the reaction AlF* + H* → Al* + HF* on Al-terminated RuAl(100) | rev-vdW-DF2 (remark: this method puts whole depositions too far uphill) | reaction energy with each species adsorbed separately: 1.95 eV
reaction Ir(CH3CH(CH2)CH3)F5* → Ir(CH3C(CH2)CH3)F5* + H* on Al/Ir-terminated IrAl(110) | RPBE//rev-vdW-DF2 (remark: this method puts whole depositions too far uphill; a bond is so stretched that an adsorbate may be little more than its pieces) | reaction energy with each species adsorbed separately: -0.36 eV
reaction Ru(Me-amd)(CO)* → Ru(Me-amd)* + CO* on Ru(10-11), Me-amd: N,N'-dimethylacetamidinate | rev-vdW-DF2 (remark: this method puts whole depositions too far uphill; close to its periodic image, so may depend on the cell's size) | reaction energy with each species adsorbed separately: 0.04 eV
Si(100)(2×1)-Cl, one Cl atop each dimer atom, etch step (*Si)GeCl3 + Cl(g) → *Si• + GeCl4(g) (Cl• breaking the last Ge-Si back bond, from the Ge side; once the site has reacted with 2 Cl2; Ge in place of the reacting Si atom), surface unit cell of 1.18 nm² | RPBE//r2SCAN+rVV10 (remark: not checked against measurements; includes the strain of a crowded layer; its electronic state is in doubt; without the halogen atom's spin-orbit coupling) | reaction energy before product desorption, relative to the separated reactants: -5.10 eV
surface reaction SiHI2(a) → SiI2(a) + H(a) on the Si termination of TiSi(210) (unit cell axes b < c < a) | RPBE//rev-vdW-DF2 (remark: not checked against measurements; a bond is so stretched that an adsorbate may be little more than its pieces) | reaction energy with each species adsorbed separately: 0.21 eV
MoH(CO)2* → Mo(CO)2* + H* on Mo(110) | optB88-vdW//rev-vdW-DF2 (remark: this method puts whole depositions too far uphill) | reaction energy with each species adsorbed separately: 0.02 eV
dissociation of adsorbed CH3CH2CH3 into CH3CH2CH2* and H* on Al-terminated Al3Ta(110) | optB88-vdW//rev-vdW-DF2 (remark: not checked against measurements) | reaction energy with each species adsorbed separately: 0.53 eV
surface reaction CH3N(CH)CH3(ads) + O(ads) → CH3N(C)CH3(ads) + OH(ads) on W(110) | r2SCAN+rVV10//rev-vdW-DF2 (remark: not checked against measurements) | reaction energy with each species adsorbed separately: 0.71 eV
SiFI2* → SiI2* + F* on C49 TiSi2(021) (Si-terminated, a < c < b setting) | rev-vdW-DF2 (remark: not checked against measurements; an adsorbate has partly split) | reaction energy with each species adsorbed separately: -0.28 eV
reaction Rh(cod)(Cp)* + O* → Rh(cyclo[CH2CH2CHCHCH2CHCHCH])(Cp)* + OH* on Rh(211), cod: 1,5-cyclooctadiene | r2SCAN+rVV10//rev-vdW-DF2 (remark: this method puts whole depositions too far uphill; the slab's lower magnetic state isn't used) | reaction energy with each species adsorbed separately: -1.47 eV
a-Al2O3 slab with 7.2 surface OH per nm², reaction [C6H6N]* + MoO2Cl2 → Cl* + [C6H6N]MoO2Cl at a full inhibitor layer of aniline (bound by aniline + OH* → C6H6N* + H2O; 4.5 per nm²), 1.11 nm² surface unit cell | r2SCAN+rVV10 (remark: not checked against measurements; one patch of a glass that a learned potential made; the slab has a lower form) | reaction energy from the separated reactants to the separated products: 0.13 eV
the reaction CH3OH* → CH3* + OH* on N-terminated ε-TaN(10-11) | r2SCAN+rVV10//rev-vdW-DF2 (remark: not checked against measurements) | reaction energy with each species adsorbed separately: -2.34 eV
surface reaction SiCl3N(C(CH3)(NCH(CH3)2))(CH(CH3)2)(ads) → SiCl2N(C(CH3)(NCH(CH3)2))(CH(CH3)2)(ads) + Cl(ads) on CoSi2(111) (Si termination) | r2SCAN+rVV10//rev-vdW-DF2 (remark: not checked against measurements; a lower, chelated state may have been missed) | reaction energy with each species adsorbed separately: -1.88 eV
amorphous InGaZnO4 with an areal OH density of 6.9 groups/nm², reaction O-H* + O-AlCl2* → (O)2AlCl* + HCl (later ligand exchange; following O-H* + AlCl3 → O-AlCl2* + HCl; the grafted Al is bonded to one O and one OH of the surface), surface cell area 1.16 nm² | RPBE//r2SCAN+rVV10 (remark: not checked against measurements; may be largely strain; one patch of a glass that a learned potential made; other bonds change too) | E_rxn to fully separated products: 1.27 eV
reaction HCl* + O* → OH* + Cl* on Si-terminated NiSi2(111) | rev-vdW-DF2 (remark: not checked against measurements) | reaction energy with each species adsorbed separately: -2.16 eV
AlI3(a) → AlI2(a) + I(a) on RhAl(110)-Al/Rh | r2SCAN+rVV10//rev-vdW-DF2 (remark: this method puts whole depositions too far uphill; a pose with a barely broken bond is lower) | reaction energy with each species adsorbed separately: -0.33 eV
dissociation of cyclo[C(CH2CH3)(SiCl3)CHCHCHCH]* into cyclo[C(CH2CH3)(SiCl2)CHCHCHCH]* and Cl* on the Ru/Si-terminated (110) slab of CsCl-type RuSi | rev-vdW-DF2 (remark: not checked against measurements) | reaction energy with each species adsorbed separately: -1.12 eV
the reaction TiNI* → TiI* + N* on N/Ti-terminated TiN(100) | r2SCAN+rVV10//rev-vdW-DF2 (remark: this method puts whole depositions too far uphill) | reaction energy with each species adsorbed separately: 3.14 eV
a-SiO2 slab with 4.1 surface OH per nm², reaction O-H* + RuO4 → O-RuO3(OH)* at a full inhibitor layer of trimethoxy(propyl)silane (bound by Si(nPr)(OMe)3 + H* → SiC5H13O2* + CH4O; 2.8 per nm²), 1.45 nm² surface unit cell | HSE06-D3(BJ)//r2SCAN+rVV10 (remark: not checked against measurements; its electronic state is in doubt; one patch of a glass that a learned potential made; the slab has a lower form) | ΔE_rxn (separated reactants → adsorbed products): 1.75 eV
monoclinic ZrO2(-111), hydroxylated (4.5 bridging OH per nm²), reaction SiMe2(NMe2)2 → SiMe2(NMe2)* + NMe2* (SiMe2(NMe2)2 = bis(dimethylamino)dimethylsilane), 1.33 nm² surface unit cell | HSE06-D3(BJ)//r2SCAN+rVV10 (remark: not checked against measurements) | reaction energy from the separated reactants to the adsorbed products, with the surface annealed: -1.42 eV
amorphous MoO3 with 4.1 OH per nm² (a model of molybdenum's native oxide), reaction [C4H9S]* + HfCl4 → Cl* + [C4H9S]HfCl3 at a full inhibitor layer of butanethiol (bound by BuSH + OH* → C4H9S* + H2O; 4.1 per nm²), less one molecule per cell,, 1.46 nm² cell | optB88-vdW//r2SCAN+rVV10 (remark: not checked against measurements; one patch of a glass that a learned potential made) | reaction energy from the separated reactants to the separated products: 0.88 eV
the reaction CH3NHCH* → CH3NHC* + H* on Co(0001) | optB88-vdW//rev-vdW-DF2 (remark: not checked against measurements) | reaction energy with each species adsorbed separately: -0.59 eV
a-HfO2 slab with 6.7 surface OH per nm², reaction [C6H13S]* + Hf(NMe2)4 → NMe2* + [C6H13S]Hf(NMe2)3 (Hf(NMe2)4 = tetrakis(dimethylamido)hafnium) at a full inhibitor layer of hexanethiol (bound by HexSH + OH* → C6H13S* + H2O; 4.2 per nm²), less one molecule per cell,, 1.19 nm² surface unit cell | rev-vdW-DF2//r2SCAN+rVV10 (remark: not checked against measurements; one patch of a glass that a learned potential made; the separated products may be too high) | reaction energy from the separated reactants to the separated products: 0.07 eV
surface reaction CH2CH(CH)O(ads) + O(ads) → CHCH(CH)O(ads) + OH(ads) on Ir(211) | optB88-vdW//rev-vdW-DF2 (remark: not checked against measurements) | reaction energy with each species adsorbed separately: -0.06 eV